formula	symmetry	case	method	remark	result
InBiCr<sub>2</sub>O<sub>6</sub>	R3, no. 146	-	GGA-PBE	-	electron effective mass m* 2.20 m_e
PdNiAu<sub>2</sub>Sn<sub>4</sub>	P-3m1, no. 164	-	SevenNet-l3i5 (machine-learned potential)	-	formation energy per atom -0.30 eV atom⁻¹
Ti<sub>5</sub>C<sub>2</sub>N<sub>3</sub>	I4/mmm, no. 139	uniaxially strained by -1.5% along [001]	GFN1-xTB (tight binding)	-	volume per atom 9.4 Å³ per atom
NiAgIn	P3m1, no. 156	uniaxially strained by +2% along [1-100]	GGA-PBEsol	-	electronic density of states near the Fermi level (within about 0.2 eV) 0.474 states/eV per atom; strain energy 0.476 meV atom⁻¹; longitudinal stress in uniaxial tension (+) or compression (−) 0.276 GPa
SnCSi<sub>2</sub>O<sub>8</sub>	Pmmm, no. 47	-	GGA-PBE	-	formation energy per atom -1.29 eV atom⁻¹
Ba<sub>2</sub>HfPbO<sub>6</sub>	P4/mmm, no. 123	uniaxially strained by +1.2% along [001]	r2SCAN+SOC	-	electron effective mass m* 0.21 m_e
MoReS2Te2	-	sheet, -2.4% uniaxial strain along a shortest lattice vector	GGA-PBE	doubtful	electron work function 3.71 eV
HfTaNbN<sub>3</sub>	Imm2, no. 44	-	GGA-PBEsol	-	volume per atom 10.8 Å³ per atom
YSc2N3	P21/m	-	PET-OMat-S (machine-learned potential)	without LO-TO splitting	maximum zone-center phonon frequency (no LO-TO splitting) 611 cm⁻¹
L10 NiCu	-	uniaxially strained by -0.5% along [110]	optB88-vdW	-	volume per atom 11.3 Å³ per atom
Hf<sub>4</sub>S<sub>5</sub>Te<sub>3</sub>	Pm, no. 6	-	PBE+D3(BJ)	-	unit cell dimension a 6.392 Å; unit cell dimension b 3.703 Å; c-axis lattice parameter 12.51 Å; crystal density 7.058 g/cm^3; average distance from each atom to its closest neighbor 2.611 Å; angle between the a and c axes of the conventional cell 92.42 deg
Mn<sub>3</sub>Al	Fm-3m, no. 225	-	PET-OMat-S (machine-learned potential)	not the ground state	volume per atom 11.9 Å³ per atom